Calculated properties

## Zr in P63/mmc, interstitial H, another low site, H next to 6 Zr, 2.27 Å from the nearest ideal Zr site
r²SCAN results
shortest hydrogen-zirconium distance: 2.30 Å